1. polar Pca2₁ phase of HfO2 with 6.25 cat.% In and 6.25 cat.% Ta, zero stress, single Hf28In2Ta2O64 SQS, single domain, axis 1 ∥ long axis, axis 3 ∥ P (fluorite reference): r²SCAN (remark: not checked against measurements) stiffness coefficient C44 95 GPa, stiffness coefficient C55 88 GPa, stiffness coefficient C66 130 GPa
2. dissociation of adsorbed CH2CC into adsorbed CHCC and H on Rh(211): r²SCAN+rVV10//rev-vdW-DF2 (remark: not checked against measurements; the slab's lower magnetic state isn't used) reaction energy with each species adsorbed separately 0.24 eV
3. reaction of the OH⁻ anion with GeH(GeH3)2–SiH3 (model compound for SiGe) that cleaves the Ge–Si linkage in water, 3 extra explicit H2O, [etchant] = 1 M, direct route, no adduct: ωB97M-V/C-PCM//B3LYP-D4 (remark: this method missed its lab check; the change with temperature is unreliable; ωB97M-V's barriers for Ge and SiGe are far above those from measured etch rates) log10 of the Eyring rate constant per bond (s⁻¹) at 80 °C and 1 M etchant -6.5
4. cyclo[CCCH2CHCHCHCHCH]* on Si-terminated IrSi(011) (lattice axes b < a < c): r²SCAN+rVV10//rev-vdW-DF2 (remark: the same calculation in rev-vdW-DF2 missed its lab check) formation energy (reference species: CH4(g), H2(g)) 9.82 eV